Calculated properties

- Y4N2S2Se (C2/m, monoclinic), (010) surface plane, 3.8 Å film: HISS electron affinity 2.95 eV
- UOTe (P4/nmm): DFT-PBEsol largest spin moment on one atom 1.659 μB; vs lab value: ordered moment = 2.7 μB (tetragonal, for U, neutron diffraction)
- MoAl5 (R-3c, rhombohedral): DFT-r2SCAN density of states within about 0.4 eV of the Fermi level 0.258 states/eV per atom
- Mn2TiS4 (C2/m), (010) surface, 8.2 Å film: BEEF-vdW density of states within about 0.2 eV of the Fermi level 0.592 states/eV per atom, spin polarisation near the Fermi level 2.92 %, largest spin moment on one atom 3.373 μB
- WSiC2 (R3m, rhombohedral): LAK density of states within about 0.4 eV of the Fermi level 0.381 states/eV per atom
- SrCuO4 (P-1, triclinic): DFT-PBEsol shear modulus (Hill average) 26.97 GPa, Young's modulus (Hill average) 71.52 GPa, Poisson's ratio (Hill average) 0.326, longitudinal speed of sound in a polycrystal 4.760 km/s, transverse speed of sound in a polycrystal 2.418 km/s
- TaPd9Ga2 (P4/mmm, tetragonal), Hg_Ga, 1 in 8: DFT-HSE06 density of states within about 0.4 eV of the Fermi level 0.287 states/eV per atom
- HfTaSe3Te (P3m1, trigonal): BEEF-vdW density of states within about 0.4 eV of the Fermi level 0.374 states/eV per atom
- ordered K0.2Na0.8I (I4/mmm, tetragonal), (110) surface plane, 9.8 Å film: HSEsol calculated smallest direct gap 4.637 eV
- Ga5AlN3As3 (P31m, trigonal), (10-10) surface plane, 10.7 Å film: DFT-HSE06 calculated band gap 0.62 eV
- Ca4Mg3 (R-3, rhombohedral), (11-20) surface plane, 14.9 Å film: HSEsol calculated band gap 0.00 eV
- Sc2Rh5B2Ge (P4/mbm, tetragonal), Zr_Sc, 1 in 8: DFT-r2SCAN density of states within about 0.4 eV of the Fermi level 0.255 states/eV per atom
- Hf3Rh4In (R-3m, rhombohedral), neutral V_In, 32-atom cell: DFT-r2SCAN mean outward shift of the defect site's first shell of neighbours -0.021 Å, largest shift of a host atom 0.076 Å
- TiAuGa2 (P4/mmm, tetragonal): DFT-PBEsol calculated band gap 0.00 eV
- V4Mo5 (I4/mmm): DFT-HSE06 (remark: doubtful: it includes the strain energy of another functional's geometry) formation energy -0.13 eV/atom
- ZnBi2F8 (C2/m), (010) surface, 7.3 Å film: r2SCAN+D3(BJ) surface energy 0.53 J/m2
- Sr2NiBiO6 (I4/mmm, tetragonal): PET-OMAD-S (machine-learned potential) volume 12.7 Å³/atom
- Pb2Sn2S2TeSe (C2/m, monoclinic): DFT-r2SCAN formation energy -0.48 eV/atom
- Fe3Co2 (I4/mmm), (001) surface, 7.0 Å film: BEEF-vdW net magnetic moment 2.44 μB/atom
- Pt2Ga2Al (P-3m1): DFT-PBEsol formation energy -0.74 eV/atom
- Mg2ScZrAu2Ag2 (P-4m2, tetragonal), Hf_Zr, 1 in 4: DFT-r2SCAN substitution energy 0.18 eV
- Sc4SnGeO4 (Cmmm, orthorhombic): WC (remark: doubtful: it includes the strain energy of another functional's geometry) formation energy -2.51 eV/atom
- Ti2GaC (R3m, rhombohedral), (11-20) surface plane, 9.1 Å film: DFT-PBEsol calculated band gap 0.00 eV
- La6Sn3O2 (I4/mmm, tetragonal), (101) surface plane, 14.3 Å film: DFT-PBEsol density of states within about 0.2 eV of the Fermi level 0.746 states/eV per atom